Calculations on mobile electrons in Ba4PtO6 (space group R-3c) with r2SCAN with spin–orbit coupling yield a Seebeck coefficient at 600 K and a carrier concentration of 1e+18 cm⁻³ of -767 μV/K, a Seebeck coefficient at 600 K and a carrier concentration of 1e+19 cm⁻³ of -568 μV/K, a Seebeck coefficient at 600 K and a carrier concentration of 1e+20 cm⁻³ of -369 μV/K and a Seebeck coefficient at 600 K and a carrier concentration of 1e+21 cm⁻³ of -167 μV/K.
With r²SCAN, we obtain for DyZnPO (space group R-3m) a static dielectric constant of 17.5.
Calculations on ZnIn2Se2S2 (space group C2) with r2SCAN+rVV10 and r2SCAN yield a k²_max (thickness-shear mode) of 2.8 %, a largest effective e31 of a substrate-clamped film of 0.30 C/m² and a highest figure of merit for piezoelectric energy harvesting of 1.0 GPa.
Calculations on Na5Tb4Si4O16F (space group I-4) with r²SCAN yield a k²_max (thickness-shear mode) of 0.6 %, a largest effective e31 of a substrate-clamped film of 0.33 C/m² and a highest figure of merit for piezoelectric energy harvesting of 0.92 GPa.